Crystal, Symmetry, Theory, Ba 5d PDOS at E_F (states/eV/Ba atom), Ir 5d PDOS at E_F (states/eV/Ir atom), Sn 5s PDOS at E_F (states/eV/Sn atom), Sn 5p PDOS at E_F (states/eV/Sn atom)
monoclinic Ba2 Ir2 Sn1, C2/c, DFT (r2SCAN), 0.14, 0.22, 0.010, 0.20